r2SCAN+rVV10 gives Co2Sr6C6P5N (No. 6) a volume of 21 Å3/atom. r2SCAN+rVV10 predicts that Si2Se (No. 63) has a volume of 23 Å3/atom. r2SCAN+SOC gives intermetallic AlPtPd2 (No. 12) a volume of 15 Å3/atom. PBEsol predicts that Rb2Au6SnSi (R3m) has a volume of 25 Å3/atom. PET-OMat-S (machine-learned potential) predicts that intermetallic Sr2MgPt2Sn3 (No. 8) has a volume of 25 Å3/atom. r2SCAN predicts that Li9Sb2As (No. 71) has a volume of 17 Å3/atom. r2SCAN gives Sc3BiS6 (P21/m) a volume of 21 Å3/atom. MACE-MPA-0 (machine-learned potential) predicts that HfTi5Co4Li6 (Amm2) has a volume of 15 Å3/atom.